Simulation summary

We ran r²SCAN on a Zn atom (bonded to 4 O at 1.92 to 2.10 Å) in InGaZnO₄ (amorphous, low density, 5.53 g/cm³) (undefected host, quenched structure no. 4) (remark: such values missed their lab check; a learned potential made the glass; the sign means little, as η is near 1) and found that its ⁶⁷Zn NQCC (C_Q) is 21.6 MHz and its asymmetry parameter η of the electric field gradient tensor is 0.90.